{"formula": "C14 Laves phase GdOs2", "xc": "DFT-r2SCAN", "mean Bader effective charge QB of Gd [e]": 1.51, "mean Bader effective charge QB of Os [e]": -0.76}
{"formula": "Ca2Pd3AgAs4", "sg": "P-4m2, no. 115", "xc": "DFT-r2SCAN", "mean Bader effective charge QB of Ca [e]": 1.47, "mean Bader effective charge QB of Pd [e]": -0.44, "mean Bader effective charge QB of Ag [e]": -0.03, "mean Bader effective charge QB of As [e]": -0.40}
{"formula": "Ba2PtZn6", "sg": "P-3m1", "xc": "DFT-r2SCAN", "mean Bader effective charge QB of Ba [e]": 1.19, "mean Bader effective charge QB of Pt [e]": -1.33, "mean Bader effective charge QB of Zn [e]": -0.17}
{"formula": "V6Mn2Al", "sg": "C2/m, no. 12", "xc": "DFT-r2SCAN", "mean Bader effective charge QB of V [e]": 0.24, "mean Bader effective charge QB of Mn [e]": -0.80, "mean Bader effective charge QB of Al [e]": 0.15}
{"formula": "Ti2WGe2", "sg": "P4/mbm, no. 127", "xc": "DFT-r2SCAN", "mean Bader effective charge QB of Ti [e]": 1.33, "mean Bader effective charge QB of W [e]": -0.26, "mean Bader effective charge QB of Ge [e]": -1.20}
{"formula": "Na2LiBiBr6", "sg": "R3", "xc": "r²SCAN+rVV10", "mean Bader effective charge QB of Na [e]": 0.87, "mean Bader effective charge QB of Li [e]": 0.91, "mean Bader effective charge QB of Bi [e]": 1.51, "mean Bader effective charge QB of Br [e]": -0.70}
{"formula": "Rh4Pd5Ge4", "sg": "I4/m, no. 87", "xc": "DFT-r2SCAN", "mean Bader effective charge QB of Rh [e]": -0.25, "mean Bader effective charge QB of Pd [e]": -0.18, "mean Bader effective charge QB of Ge [e]": 0.48}
{"formula": "Mg7Bi", "sg": "Fm-3m, no. 225", "xc": "DFT-r2SCAN", "mean Bader effective charge QB of Bi [e]": -2.60}
{"formula": "CaCo2O2(PO4)2", "sg": "Fddd", "xc": "r²SCAN+U", "mean Bader effective charge QB of Ca [e]": 1.69, "mean Bader effective charge QB of Co [e]": 1.75, "mean Bader effective charge QB of P [e]": 3.87, "mean Bader effective charge QB of O [e]": -1.29}
{"formula": "Sc2Se5O13", "sg": "P-1, no. 2", "xc": "r²SCAN+rVV10", "mean Bader effective charge QB of Sc [e]": 2.18, "mean Bader effective charge QB of Se [e]": 2.13, "mean Bader effective charge QB of O [e]": -1.15}
{"formula": "YSc2Rh4Zn", "sg": "R-3m", "xc": "DFT-r2SCAN", "mean Bader effective charge QB of Y [e]": 1.59, "mean Bader effective charge QB of Sc [e]": 1.57, "mean Bader effective charge QB of Rh [e]": -1.24, "mean Bader effective charge QB of Zn [e]": 0.22}
{"formula": "BaPt2Al9", "sg": "I41/amd, no. 141", "xc": "DFT-r2SCAN", "mean Bader effective charge QB of Ba [e]": 1.07, "mean Bader effective charge QB of Pt [e]": -4.10, "mean Bader effective charge QB of Al [e]": 0.79}
{"formula": "LaPd2Zn", "sg": "Pnma, no. 62", "xc": "DFT-r2SCAN", "mean Bader effective charge QB of La [e]": 1.50, "mean Bader effective charge QB of Pd [e]": -0.81, "mean Bader effective charge QB of Zn [e]": 0.12}
{"formula": "Rb7Cu3O8", "sg": "P1, no. 1", "xc": "DFT-r2SCAN", "mean Bader effective charge QB of Rb [e]": 0.82, "mean Bader effective charge QB of Cu [e]": 1.15, "mean Bader effective charge QB of O [e]": -1.15}
{"formula": "Y2NiPd", "sg": "P21/m, no. 11", "xc": "DFT-r2SCAN", "mean Bader effective charge QB of Y [e]": 1.57, "mean Bader effective charge QB of Ni [e]": -1.41, "mean Bader effective charge QB of Pd [e]": -1.73}
{"formula": "C12H11IN2O", "sg": "P-1", "xc": "r²SCAN+rVV10", "mean Bader effective charge QB of C [e]": 0.24, "mean Bader effective charge QB of H [e]": 0.07, "mean Bader effective charge QB of O [e]": -1.26, "mean Bader effective charge QB of N [e]": -1.28, "mean Bader effective charge QB of I [e]": 0.10}
{"formula": "Li6Ho(BO3)3", "sg": "P21/c, no. 14", "xc": "DFT-r2SCAN", "mean Bader effective charge QB of Li [e]": 0.90, "mean Bader effective charge QB of Ho [e]": 2.25, "mean Bader effective charge QB of B [e]": 2.40, "mean Bader effective charge QB of O [e]": -1.65}
{"formula": "Ag2ScSn3Te6", "sg": "C2/m, no. 12", "xc": "r²SCAN+rVV10", "mean Bader effective charge QB of Ag [e]": 0.24, "mean Bader effective charge QB of Sc [e]": 1.66, "mean Bader effective charge QB of Sn [e]": 0.73, "mean Bader effective charge QB of Te [e]": -0.72}
{"formula": "GeNb(PO4)3", "sg": "R3c", "xc": "DFT-r2SCAN", "mean Bader effective charge QB of Ge [e]": 2.76, "mean Bader effective charge QB of Nb [e]": 3.04, "mean Bader effective charge QB of P [e]": 3.93, "mean Bader effective charge QB of O [e]": -1.47}
{"formula": "NaCr3V2Se8", "sg": "C2/m, no. 12", "xc": "DFT-r2SCAN", "mean Bader effective charge QB of Na [e]": 0.90, "mean Bader effective charge QB of Cr [e]": 1.26, "mean Bader effective charge QB of V [e]": 1.36, "mean Bader effective charge QB of Se [e]": -0.92}
{"formula": "NaEuPt2P2", "sg": "P63/mmc, no. 194", "xc": "DFT-r2SCAN", "mean Bader effective charge QB of Na [e]": 0.85, "mean Bader effective charge QB of Eu [e]": 1.49, "mean Bader effective charge QB of Pt [e]": -0.76, "mean Bader effective charge QB of P [e]": -0.41}
{"formula": "CsAgZnS2", "sg": "Cmme", "xc": "r²SCAN+rVV10", "mean Bader effective charge QB of Cs [e]": 0.82, "mean Bader effective charge QB of Ag [e]": 0.27, "mean Bader effective charge QB of Zn [e]": 0.92, "mean Bader effective charge QB of S [e]": -1.00}
{"formula": "Au8Ga", "sg": "Immm, no. 71", "xc": "DFT-r2SCAN", "mean Bader effective charge QB of Au [e]": -0.09, "mean Bader effective charge QB of Ga [e]": 0.75}
{"formula": "CsPu2F7", "sg": "Cmmm, no. 65", "xc": "r²SCAN+U", "mean Bader effective charge QB of Cs [e]": 0.94, "mean Bader effective charge QB of Pu [e]": 2.34, "mean Bader effective charge QB of F [e]": -0.80}